First-principles data

Li2CdSiTe4 in I-42m, No. 121, under uniaxial strain of -2.25% in the [001] direction by B3LYP -> calculated smallest direct gap 2.398 eV
indium selenide iodide (InSeI) in P3m1, No. 156 by HSEsol -> calculated smallest direct gap 2.429 eV
Zn5SeTe4 in I-4, No. 82 by GW (G₀W₀@r2SCAN) -> calculated smallest direct gap 2.371 eV, median energy of the optical transitions 5.625 eV
Al3GaP4S12Se4 in P1, No. 1 by HSE06 hybrid DFT -> calculated smallest direct gap 3.250 eV
Sr4Hf4O11 in Amm2, No. 38 by HSE06 hybrid DFT -> calculated smallest direct gap 1.765 eV, median energy of the optical transitions 8.373 eV
Zr3GeO8 in I-42m, at 1.5 GPa by HSE12 -> calculated smallest direct gap 6.521 eV
As5P3 in P1, No. 1, P1 ordering, 42% unlike pairs by MS2 -> calculated smallest direct gap 0.172 eV
BaCaAsH in P6_3mc, No. 186 by LAK -> calculated smallest direct gap 2.032 eV
Mg2GaVO6 in R3 by HSE06 hybrid DFT -> calculated smallest direct gap 3.467 eV, hole mass (harmonic mean over directions) 1.225 m_e
InAlP2 in P-4m2, No. 115, under 2 GPa by HSE06@PBE -> calculated smallest direct gap 2.495 eV [experiment: Al0.5In0.5P (alloy, F-43m): smallest direct gap 2.61 eV (film, 6e+17 carriers per cm³, p-type cladding layer in laser structure, photoreflectance)]
K4OBr2 in I4/mmm, No. 139, under uniaxial strain of +2% in the [110] direction by r2SCAN meta-GGA -> calculated smallest direct gap 1.387 eV
Al2GaPAs2 in Imm2, +6.75% shear strain between [100] and [001] by rev-vdW-DF2 -> calculated smallest direct gap 1.146 eV
gallium antimonate (GaSbO4) in C2/m, No. 12, shear strain of +2.25% between the [010] and [001] directions by HSE06 hybrid DFT -> calculated smallest direct gap 3.324 eV
Cs2Hg2Te3 in C2/m, +1.5% shear strain between [100] and [010] by WC -> calculated smallest direct gap 0.335 eV
La3NbO7 in Pnma, No. 62, (100) in-plane biaxial strain of -1.2% by DFT (PBEsol) -> calculated smallest direct gap 2.936 eV
LiNbRhTl in F-43m, No. 216 by r2SCAN0 -> calculated smallest direct gap 2.222 eV
Pb2CuInO3S in P4/nmm, No. 129 by M06-SX -> calculated smallest direct gap 1.618 eV, median energy of the optical transitions 5.799 eV
Na2SiMoN4 in I-4, No. 82 by HISS -> calculated smallest direct gap 4.255 eV
ilmenite magnesium titanium trioxide, -4.5% [0001] uniaxial strain, lateral dimensions fixed by B3PW91 -> calculated smallest direct gap 5.687 eV [experiment: unstrained MgTiO3 (geikielite, R-3): band gap 3.7 eV]
C7H5Br2NO2 in P-1, No. 2 by rVV10 -> calculated smallest direct gap 2.663 eV
C4H4N6S2 in C2/c, No. 15, under 8 GPa by DSH -> calculated smallest direct gap 5.806 eV
Rb2LaReN4 in I-4, on the lattice of K2LaReN4 by HSEsol -> calculated smallest direct gap 2.903 eV
RaPbCl6 in R-3, No. 148, lattice fixed to that of RaSnCl6 by M05 -> calculated smallest direct gap 3.871 eV
RbLiSnF6 in P312, No. 149 by r2SCANh -> calculated smallest direct gap 7.648 eV
CuAgPO3 in Pc by HSE06 hybrid DFT -> calculated smallest direct gap 2.419 eV, hole mass (harmonic mean over directions) 2.425 m_e
PbGe2Si5 in Pmm2, No. 25, under 2 GPa by HSE06 hybrid DFT -> calculated smallest direct gap 0.701 eV, median energy of the optical transitions 4.152 eV
KHCl2 in P2_1/m, No. 11 by DD-RSH-CAM -> calculated smallest direct gap 9.168 eV
Pb2NaCuS2F2 in P-4m2, No. 115 by r2SCAN meta-GGA -> calculated smallest direct gap 1.594 eV
t-zirconium(IV) oxide, shear strain of +1.5% between the [001] and [110] directions by HSE06 hybrid DFT -> calculated smallest direct gap 5.835 eV, energy relative to the unstrained cell 0.238 meV/atom, shear stress 0.451 GPa [experiment: ZrO2 (tetragonal, P42/nmc): smallest direct gap 5.87 eV (film, nanostructure, 5 nm layers in Al2O3 nanolaminate, Al2O3 absorption subtracted, optical transmission and reflection)]
SiBr4 in C2/c by HSE06+D3 -> calculated smallest direct gap 5.563 eV, median energy of the optical transitions 10.40 eV
Sr3SnS in Pm-3m, No. 221 by r2SCAN meta-GGA -> calculated smallest direct gap 0.290 eV
C4H6N2S2Sn in Pmmn, No. 59 by HSE06+D3 -> calculated smallest direct gap 5.063 eV